DFT results

Sr3Al2Sn2 intermetallic (space group Immm, orthorhombic), r2SCAN structure, axes a < b < c by r2SCAN with spin–orbit coupling → ballistic conductance per unit area across the (111) plane 0.202 ×10¹⁵ S/m²
BaPtGe3 (barium platinum germanide) (space group I4mm, tetragonal), r2SCAN structure by r2SCAN with spin–orbit coupling → average carrier speed at the Fermi level 7.65 ×10⁵ m/s
gas-phase reaction SnMe → Sn + Me by a collision-limit estimate on CCSD(T)//PBE0-D3(BJ) (remark: not checked against measurements; spin-orbit coupling is treated only roughly) → log10 k_∞ (s⁻¹), upper bound, 200 °C -7.2, log10 k_∞ (s⁻¹), upper bound, 300 °C -3.3, log10 k_∞ (s⁻¹), upper bound, 400 °C -0.6
the gas-phase oxidative addition Rh(CH2CHCH2)(CO) + Si2H6 → Rh(CH2CHCH2)(SiH3)2(CO) by r2SCAN-D4//ωB97X-D3(BJ) (remark: the same calculation in ωB97M-V missed its lab check on activation energies) → singlet TS enthalpy relative to isolated reactants (T = 298 K) -141.8 kJ mol⁻¹
free-standing monolayer h-BN with a four-atom hole (one N and its three neighbours) whose 6 rim atoms are O-substituted, plus one adsorbed Ti atom by rev-vdW-DF2 on r2SCAN+rVV10 geometries (remark: not checked against measurements) → energy barrier for passing through the monolayer from the landing site 0.09 eV
the reaction SiH2N(CH3)2* → N(CH3)2* + SiH2* on Mo(110) by r2SCAN+rVV10//rev-vdW-DF2 (remark: not checked against measurements) → reaction energy with each species adsorbed separately -0.35 eV
zinc-blende GaAs (space group F-43m), Co on Ga's site, in its lowest form at each charge by HSE06 → E_f(strained) − E_f(unstrained) for q = -1 at E_F = E_VBM, hydrostatic ΔV/V_0 = -1.5% -15 meV, E_f(strained) − E_f(unstrained) for q = -1 at E_F = E_VBM, hydrostatic ΔV/V_0 = +1.5% 13 meV, formation energy at -2% (001) biaxial strain relative to the unstrained crystal, charge state -1, Fermi level at the valence band maximum -113 meV, formation energy at +2% (001) biaxial strain relative to the unstrained crystal, charge state -1, Fermi level at the valence band maximum -125 meV, change in defect formation energy at -1% strain under uniaxial stress along [110], charge state -1, Fermi level at the VBM -66 meV, change in defect formation energy at +1% strain under uniaxial stress along [110], charge state -1, Fermi level at the VBM -30 meV
the gas-phase reaction SiH2Cl2 → SiHCl + HCl by ωB97M-V//PBE0-D3(BJ) (remark: not checked against measurements) → heat of reaction, ΔH, at 298 K 273.1 kJ mol⁻¹